## Sc2CrF9 [No. 164]
DFT (r2SCAN) results
shear elastic modulus: 48 GPa
Young's modulus: 126 GPa

## ZrV2O7 [Pa-3]
DFT (r2SCAN) results
ΔHf: -2.9 eV atom⁻¹